Calculated properties

We ran r²SCAN on the (21-31) surface of LuY3O6 (space group R-3) and found that its adsorption energy of whole H2 in r2SCAN is -0.21 eV.
We ran r²SCAN on a (100)-oriented surface of In₂W₃O₁₂ (space group No. 60) and found that its adsorption energy of whole H2 in r2SCAN is -0.17 eV.